Calculated properties

With r²SCAN+rVV10, we obtain for a free-standing (11-20) film of hexagonal La<sub>2</sub>O<sub>3</sub>, space group P-3m1, 7 cation layers thick (indices based on a 3.9 × 3.9 × 6.1 Å unit cell, bare surfaces) (remark: not checked against measurements) a surface stress σ<sub>s</sub> parallel to the 6.08 Å side of the cell (+ tensile, − compressive) of -0.25 N/m, a surface stress f<sub>⊥</sub> (perpendicular to the 6.08 Å cell edge, positive for tension) of 1.53 N/m and an abs. shear surface stress (along the 6.08 Å cell axis) of 1.07 N/m.